Simulation summary

| crystal | case | theory | remark | result |
|---|---|---|---|---|
| reaction Ir(C2H4)2(acac)* → Ir(C2H4)2* + acac* on Ir(111) precovered with 2.5 acac per nm² | 1.61 nm² cell, acac: acetylacetonate | harmonic transition-state theory on RPBE//rev-vdW-DF2 | the barrier may be far too high, as the path may not begin at the reactant's lowest pose; may be too fast, as any rise to the separated fragments isn't counted; the reactant is unbound in this method, so this means little | log₁₀ of the forward rate constant kf (s⁻¹) at 200 °C -34.4; log₁₀ of the forward rate constant kf (s⁻¹) at 300 °C -26.8; log₁₀ of the forward rate constant kf (s⁻¹) at 400 °C -21.4 |
| *CHCHCCHCHCHCCH → *CHCHCCHCHCHCC + *H over Rh(100) | - | harmonic transition-state theory on RPBE//rev-vdW-DF2 | - | log₁₀ of the forward rate constant kf (s⁻¹) at 200 °C 4.8; log₁₀ of the forward rate constant kf (s⁻¹) at 300 °C 6.3; log₁₀ of the forward rate constant kf (s⁻¹) at 400 °C 7.3; log₁₀(k_−1/s⁻¹), reverse step, per site with θ = 1 for each reacting adsorbate, T = 300 °C 7.4 |
| the reaction CH3CH(CH3)OH* → CH3CH(CH2)OH* + H* on Mo(110) precovered with 1.8 CH2CHCHCH2 per nm² | 1.12 nm² cell | harmonic transition-state theory on r2SCAN+rVV10//rev-vdW-DF2 | the same calculation in rev-vdW-DF2 missed its lab check on clean surfaces' barriers; the layer has a lower arrangement that the search missed; may be too fast, as any rise to the separated fragments isn't counted | log₁₀ of the forward rate constant kf (s⁻¹) at 200 °C 7.0; log₁₀ of the forward rate constant kf (s⁻¹) at 300 °C 7.9; log₁₀ of the forward rate constant kf (s⁻¹) at 400 °C 8.6 |
| the reaction CH3CH2I* → C2H5* + I* on Ru(0001) precovered with 1.9 (MeCp) per nm² | 1.59 nm² cell | harmonic transition-state theory on r2SCAN+rVV10//rev-vdW-DF2 | the same calculation in rev-vdW-DF2 missed its lab check on clean surfaces' barriers; further bonds break past the saddle | log₁₀ of the forward rate constant kf (s⁻¹) at 200 °C 12.0; log₁₀ of the forward rate constant kf (s⁻¹) at 300 °C 12.1; log₁₀ of the forward rate constant kf (s⁻¹) at 400 °C 12.2; log₁₀(k_−1/s⁻¹), reverse step, per site with θ = 1 for each reacting adsorbate, T = 300 °C -4.3 |